Simulation summary

1. Ra₂OAtF (C2/m): r2SCAN+rVV10 electron effective mass 0.29 m_e
2. AcPdPtO₆ (P-31c): DFT-r2SCAN formation energy -1.43 eV/atom
3. C8H21NO4S (P-1): r2SCAN+rVV10 elastic constant (C11) 24.3 GPa, elastic constant (C12) 13.6 GPa, elastic constant (C13) 3.7 GPa, elastic constant (C22) 19.0 GPa, elastic constant (C23) 6.8 GPa, elastic constant (C33) 17.6 GPa
4. BaCr₂S₃ (Cmcm): DFT-r2SCAN mean Bader basin volume (Ba) 27.8 Å³, mean Bader basin volume (Cr) 11.8 Å³, mean Bader basin volume (S) 28.2 Å³